formula, space group, case, theory, remark, result
bond scission in Si₂Cl₆* yielding SiCl₂SiCl₃* + Cl* on Si-terminated CoSi₂(111) after adsorption of an additional 16.1 Si atoms nm⁻², -, 1.12 nm² cell, harmonic transition-state theory on RPBE//rev-vdW-DF2, "may be too fast, as any rise to the separated fragments isn't counted; the reactant is unbound in this method, so this means little", log10 k_fwd (s⁻¹) at 200 °C -0.5; log10 k_fwd (s⁻¹) at 300 °C 1.7; log10 k_fwd (s⁻¹) at 400 °C 3.3
amorphous phase of In-Ga-Zn-O with 10:1:1 cation stoichiometry, -, "O atom (bonded to 1 In, 1 Ga and 1 Zn at 1.82 to 2.07 Å), defect-free, quenched sample 7", HSE06 on r2SCAN geometries, such values missed their lab check; a learned potential made the glass, C_Q (e²qQ/h) of ¹⁷O 4.78 MHz
reaction Rh(acac)3* → Rh(acac)2* + acac* on Rh(211) precovered with 5.6 NH per nm², -, "1.78 nm² cell, acac: acetylacetonate", harmonic transition-state theory on RPBE//rev-vdW-DF2, "any barrier to entering the layer is left out; DFT didn't follow the whole path; may be too fast, as any rise to the separated fragments isn't counted", "log10(sr) at 300 °C, with sr the reactive sticking coefficient without blocking by the layer -34.0"
α-SiO₂ (cristobalite) (101) with 4.9 surface Si-CH₃ moieties per nm², -, "etch step (*O)3Si(CH3) + HF(g) + NH3(g) → (*O)2SiF(CH3) + *OH + NH3(g) (HF breaking the Si-O back bond, with NH3 as the proton's relay), 1.63 nm² cell", HSE06-D3(BJ)//r2SCAN+rVV10, r2SCAN+rVV10 missed its lab check on barriers; the saddle may be that of another motion, "E_act (adsorbed reactants → TS) 1.27 eV; barrier height relative to the separated reactants 0.30 eV; energy barrier for the back reaction from the adsorbed product complex 0.35 eV; overall energy barrier (largest increase from any state to a subsequent one, including desorption) 1.27 eV"
a single Co adatom on one layer of pseudomorphic Ni on Cu(111), -, -, RPBE, not checked against measurements; the added element's arrangement is assumed, lowest hopping diffusion barrier 0.111 eV
amorphous Si3N4 with 4.3 NH2 and 4.3 NH per nm², -, "band of the Si-N stretch of NH2 bonded to Si (mixed with the motion of the slab's own bonds; the higher in wavenumber of 2 such; one mode per cell) at the reacting site after the step N-H* + HfCl4 → N-HfCl3* + HCl, 1.2 nm² cell", r2SCAN+rVV10, "not checked against measurements; one small patch, and a learned potential made the glass; the product may have lower forms", IR intensity per cell with the field normal to the surface 10 km/mol
pre-reaction complex of the gas-phase ligand exchange Mo(CH₂CHCH₂)₄ + Zn(C₂H₅)₂ → Mo(CH₂CHCH₂)₃(C₂H₅) + Zn(CH₂CHCH₂)(C₂H₅), -, singlet, r2SCAN-D4//ωB97X-D3(BJ), not checked against measurements, enthalpy relative to the separated reactants at 298 K -24.2 kJ mol⁻¹
InAs (F-43m) at a substitutional Sc doping level of 2.8×10²⁰ cm⁻³ (In-site dopant fraction x = 1.56%), -, "periodic array of neutral dopants, at the undoped r2SCAN+rVV10 lattice, no spin-orbit coupling", r²SCAN, not checked against measurements, no. of free carriers per dopant (host conduction or valence band) 0.00
diamond(111):H with one H bonded to every top-layer C, -, "Hf atom (in Cl3Hf; bonded to 3 Cl, and to C of the surface) of the adsorbed product of the step C-H* + HfCl4 → C-HfCl3* + HCl, coverage 1.14 per nm²", r2SCAN ΔSCF on r2SCAN+rVV10 geometries, "not checked against measurements; the product may have lower forms; less sure, as electrons probably drifted into a level that the hole pulls down; less sure for a transition metal in a compound", hafnium 4f7/2 core-electron binding energy shift (ΔCEBE) from Hf bonded to 4 Cl in gaseous HfCl₄ -2.75 eV; screening contribution to the Hf 4f7/2 binding energy shift with respect to Hf bound to 4 Cl atoms in gaseous HfCl₄ -1.77 eV
AlN (aluminium nitride), "P6₃mc, #186", "Ca replacing Al at a screw-type threading dislocation with a c-type Burgers vector, Burgers vector [0001], line along [0001], lowest core structure found, one defect per 10.0 Å of line", HSE06 on r2SCAN geometries, the same calculation in r2SCAN missed its lab check in Si, "dislocation binding energy of the defect with charge -1, positive if attractive 4.19 eV; dislocation binding energy of the defect with charge 0, positive if attractive 5.23 eV"
intermediate in the aqueous oxidation of the Si-H bond of SiH2(SiH3)-H (a cluster model of silicon) by H2O2 with F⁻, -, "3 further explicit waters, etchant at 1 mol/L, its parts already together, multistep oxidation; at this point: adduct", B3LYP-D4/C-PCM, -, Si–H distance to the leaving group 1.548 Å; d(Si–F) of the new bond 2.089 Å; angle of the new bond relative to the bond to the leaving group 179 °
"Si0.5Ge0.5(100)-(2×1), with one H on each dimer atom, then modified (added HCl: 3.3 per nm²)", -, "recoil ejection of H from the surface, kick along the outward normal to the H atom, which has 1 H-Ge bond to the surface and lies 2.10 Å below the highest atom, 1.22 nm² cell at 0 K, one trajectory after a recoil of 3.337 eV", r2SCAN molecular dynamics, -, local magnetic moment in the atomic spheres of the H at 2.26 fs 0.00 μB; local magnetic moment in the atomic spheres of the H at 5.26 fs 0.00 μB; local magnetic moment in the atomic spheres of the H at 9.77 fs 0.33 μB; local magnetic moment in the atomic spheres of the H at 16.15 fs 0.36 μB; local magnetic moment in the atomic spheres of the H at 24.37 fs 0.38 μB
Pt(111)/w-Al₀.₆₇Sc₀.₃₃N(0001)/Pt(111) capacitor in short circuit, -, "8 cation planes thick, ordered alloy with zigzag chains of the rarer cation, fcc Pt strained to fit the film, abrupt single-domain model, with Ru in place of the metal of the electrode's first plane at its top interface, polarized toward the top interface", LDA on r2SCAN+rVV10 geometries, not checked against measurements, electric field across the film thickness (negative when opposing the polarisation) 0.0 MV/cm
gaseous MoCpH2, -, name: (cyclopentadienyl)dihydridomolybdenum, G0W0@ωB97X-D3(BJ)//ωB97X-D3(BJ), not checked against measurements, "electron binding energy of occupied level 7, numbered downward from the highest with degenerate levels taken together 10.1 eV; electron binding energy of occupied level 8, numbered downward from the highest with degenerate levels taken together 10.6 eV; electron binding energy of occupied level 9, numbered downward from the highest with degenerate levels taken together 11.0 eV; electron binding energy of occupied level 10, numbered downward from the highest with degenerate levels taken together 13.9 eV; electron binding energy of occupied level 11, numbered downward from the highest with degenerate levels taken together 14.1 eV; electron binding energy of occupied level 12, numbered downward from the highest with degenerate levels taken together 14.6 eV"
"La₂O₃(0001) (hexagonal phase, clean surface)", -, "surface O atom (bonded to 3 La, and to Si of the adsorbate; 0.5 Å above the adsorbate-free surface's top heavy atom) beside reacted Si2H6 (split into SiH3 (on O) and SiH3 (on La)), coverage 0.83 per nm²", PBEsol ΔSCF on r2SCAN+rVV10 geometries, "its lab check passed, but had no case like this; the substrate's O line converged slowly; other products may be lower; a little less sure, as it converged slowly", O 1s binding energy shift relative to the substrate peak 2.09 eV
Pb₂ZrTiO₆ (lead zirconate titanate 50/50), "R3m, #160", Pd_Ti center, HSE, a charge may not be stable, ZPL (e⁻ capture at q = -1) 2.04 eV; structural relaxation energy after a defect of charge -1 captures an electron 1.31 eV; average phonon energy for electron capture in charge state -1 75 meV; classical electron capture barrier for charge state -1 0.10 eV
ZrO2, Pca21, "polar orthorhombic structure, axes b < c < a, in tension along [001], other stresses relaxed", r²SCAN, -, volume change at 1% tensile strain 0.5 %; volume change at 2.5% tensile strain 1.4 %; volume change at 5% tensile strain 2.7 %; volume change at 6.2% tensile strain 3.3 %; volume change at 7.5% tensile strain 3.8 %; volume change at 7.9% tensile strain 3.9 %
reaction Cu(hfac)(cod)* → Cu(cyclo[CCH2CH2CHCHCH2CH2CH])(hfac)* + H* on Al-terminated θ-CuAl2(001) precovered with 15.9 Al per nm², -, "1.83 nm² cell, cod: 1,5-cyclooctadiene, hfac: hexafluoroacetylacetonate", r2SCAN+rVV10//rev-vdW-DF2, the same calculation in rev-vdW-DF2 missed its lab check on clean surfaces' barriers; the surface itself rearranges; the clean surface was searched harder than the layer; it binds differently on the clean surface, ΔETS relative to the clean surface (gas-phase reference for both) 0.28 eV
amorphous indium-zinc oxide (1:3 In:Zn), -, "Zn atom (with a share of the trapped electrons; neighbours O at 1.97, 2.04 and 2.36 Å; nearest metal Zn at 2.51 Å; 1.59 Å from the defect) at an O vacancy with one H 2.2 Å away (charge -1; as H on metal; the missing O was bonded to 1 In and 3 Zn; the metals nearest to the vacant site are Zn at 1.6 Å, In at 1.9 Å, Zn at 2.1 Å, Zn at 2.2 Å and Zn at 3.2 Å)", HSE06 on r2SCAN geometries, "such values missed their lab check; a learned potential made the glass; the structure isn't a minimum in HSE06; it may ionize in a larger cell; metals trap two of the electrons, and in HSE06 such forms are almost never as stable as charge +1", electric quadrupole interaction constant C_Q(⁶⁷Zn) 26.8 MHz; ηQ 0.67
"Pd_Si in CoSi(100) (Co/Si-terminated, site depth 0.6 Å)", -, -, rev-vdW-DF2, -, vertical position of Pd above the clean surface's outermost atoms -0.51 Å; displacement Δr of Pd from its nominal lattice site 0.14 Å; distance from the palladium atom to its nearest cobalt neighbor 2.42 Å; distance from the palladium atom to its nearest silicon neighbor 2.57 Å; Bader net atomic charge Q(Pd) -0.36 e; largest atomic displacement in the host lattice 0.20 Å
gaseous BCl2(NiPr2)⁺, -, "doublet, cation of: dichloro(diisopropylamino)borane", ωB97X-D3(BJ), -, Hirshfeld partial charge on boron 0.21 e; Hirshfeld (stockholder) charge of each Cl atom 0.04 e; net Hirshfeld charge on the diisopropylamido (NiPr₂) ligand 0.70 e; unpaired spin population on boron from Hirshfeld analysis 0.03; Hirshfeld spin population on each Cl atom 0.03; Hirshfeld spin population of the diisopropylamide ligand 0.91
amorphous In₃GaZn₂O₈ capped with amorphous Al₂O₃, -, Ga atom (bonded to 3 O at 1.89 to 1.92 Å and 1 In at 2.71 Å; 1.8 Å from the defect's centre; 1.2 Å into the amorphous In3GaZn2O8 from the interface) at an O vacancy (charge 0; 1.1 Å into the amorphous In3GaZn2O8 from the interface) in a stack, PBEsol ΔSCF on HSE06 geometries, atoms' shifts narrowly missed their lab check; one small model of the interface; includes a wider rearrangement of the stack; atoms move off their sites, "Ga 2p BE shift (reference: mean peak position inside the amorphous In₃GaZn₂O₈, defect absent) -0.18 eV; ΔE_init(Ga 2p) relative to the mean binding energy inside defect-free a-In₃GaZn₂O₈ 0.38 eV; screening contribution to the Ga 2p binding-energy shift with respect to the average inside the a-In₃GaZn₂O₈ without the defect -0.56 eV"
adsorbate-free Al(111), -, "reaction ZnEt2 → ZnEt* + Et* (dissociative adsorption), 1.10 nm² cell", r2SCAN+rVV10, this method missed its lab check on barriers; no saddle was found; the barrier from the intact adsorbed state is unknown, activation barrier from the start of the path 0.00 eV
rutile TiO2, P42/mnm, "Fe on Ti's site, charge -1, spin 5/2, about D2h symmetry, nucleus: O with 2 Ti at 1.90 to 1.91 Å and 1 Fe at 2.02 Å, 2.02 Å from the atom with the most spin, mean of 2 alike", r2SCAN on HSE06 geometries, in a test radical the isotropic part was over 25% off the all-electron value, ¹⁷O isotropic hyperfine coupling constant -12.8 MHz; ¹⁷O anisotropic HFCC A_aniso (A∥ = A_iso + 2A_aniso) -1.60 MHz
fluorinated β-Ga₂O₃ (010) surface with an F coverage of 11.6 nm⁻², -, "ligand transfer F* + AlCl(CH3)2 → Cl* + AlF(CH3)2, which hands Cl to a top Ga atom (originally bonded to 3 F and 2 O), 1.37 nm² cell", HSE06-D3(BJ)//r2SCAN+rVV10, "not checked against measurements; the ligand ends on another atom; the surface is metastable, as it has a lower form", "E_rxn, isolated reactants to isolated products -0.59 eV; desorption energy of the product molecule 1.57 eV"
"non-crystalline Si₂N₂O with functional groups at areal densities of 1.7 nm⁻² (NH₂), 3.4 nm⁻² (OH) and 3.4 nm⁻² (NH)", -, "etch step (*NH)2(*O)Si(OH) + HF(g) + HF(g) → (*NH)2SiF(OH) + *OH + HF(g) (HF breaking the Si-O back bond, with a second HF as the proton's relay), at the Si that starts bonded to O at 1.62, O at 1.66, N at 1.70 and N at 1.73 Å, whose 1.66 Å bond breaks, 1.18 nm² cell", transition-state theory on RPBE//r2SCAN+rVV10, "r2SCAN+rVV10 missed its lab check on barriers; a higher saddle may lie on the way; a lower path may exist; its edge-sharing tetrahedra may be unusually reactive; one patch of a glass that a learned potential made; one site of one small amorphous model; the surface is metastable, as it has a lower form", base-10 logarithm of the first-order rate constant in s⁻¹ for reaction of the adsorbed reactant at 25 °C -38.8; base-10 logarithm of the first-order rate constant in s⁻¹ for reaction of the adsorbed reactant at 250 °C -16.7; base-10 logarithm of the first-order rate constant in s⁻¹ for reaction of the adsorbed reactant at 600 °C -5.0
ordered Ga₀.₈₇₅Al₀.₁₂₅As, "F4̄3m, #216", "Bᵢ center, an ordered alloy, with the pure elements as reservoirs", r2SCAN with HSE06 band edges, a lower state may be missing; not checked against measurements, E_form (EF at midgap) 3.96 eV; equilibrium charge state for a mid-gap Fermi level 1 e
the product complex of the gas-phase ligand exchange SiHCl(CH3)2 + Al(CH3)3 → SiH(CH3)3 + Al(CH3)2Cl, -, singlet, ωB97X-D3(BJ), -, d(Si–Cl) for the bond broken by the reaction 3.63 Å; Mayer bond order of the reaction's scissile Si–Cl bond 0.03; d(Al–C) for the bond broken by the reaction 3.65 Å; Mayer bond order of the reaction's scissile Al–C bond 0.00; r(Si–C) for the bond made in the reaction 1.86 Å; Mayer bond order of the Si–C bond formed in the reaction 1.16
polar o-HfO₂ with 6.25% of the cations replaced by Er and 1.56% of the O sites left vacant as compensation, -, "(111) film at -2% biaxial strain, one quasi-random Hf30Er2O63 cell, lowest unconstrained path found for polarization reversal in 32 formula units", GGA-PBEsol, not checked against measurements, ferroelectric switching barrier 33.1 meV per formula unit
antipolar orthorhombic (Pbca) ZrO2 with uncompensated vacancies on 3.12% of the O sites, -, "clamped to the polar phase's (111) plane at +2% biaxial strain, in its own lowest orientation, Zr32O62 cell", GGA-PBEsol, not checked against measurements, theoretical band gap (counting any defect levels) 0.97 eV
ferroelectric orthorhombic (Pca2_1) ZrO₂ (001) film sandwiched between short-circuited NiO₂-terminated LaNiO₃(001) electrodes, -, "8 cation planes thick, cubic perovskite LaNiO3 strained to fit the film, abrupt single-domain model, polarization counted from cubic fluorite", spin-polarized r2SCAN+rVV10 on geometries relaxed without spin, "the same calculation in r2SCAN+rVV10 missed its lab check; the electrode is strained by up to 5.7%; an electrode reconstructed; sensitive to spin; carriers spilled into the film in r2SCAN+rVV10, so barriers and fields reflect a pinned band edge, not the interface; includes any change in the interface's bonding", electron barrier change ΔΦn upon polarization switching (away from the electrode minus toward it) 0.07 eV
amorphous indium-zinc oxide (2:1 In:Zn), -, "O atom (of a hydroxyl; neighbours Zn at 2.00 Å (which has 4 O), Zn at 2.08 Å (5 O), In at 2.30 Å (6 O); H at 0.976 Å; 0.98 Å from the defect) at interstitial H (charge -1; as a hydroxyl; nearest metals Zn at 2.4 Å, Zn at 2.5 Å, In at 2.7 Å, In at 2.8 Å and In at 3.0 Å)", r²SCAN, "not checked against measurements; a learned potential made the glass; metals trap two of the electrons, and in HSE06 such forms are almost never as stable as charge +1; includes a lasting rearrangement of the glass; without the cell's charged background, about 0.2 eV higher per unit of positive charge; with the core hole its sign may differ", "O 1s XPS binding energy shift (initial-state approximation) referenced to the mean of all O sites in the defect-free film 0.40 eV; ΔEB(O 1s, initial state) with respect to the same site in the defect-free cell 0.51 eV"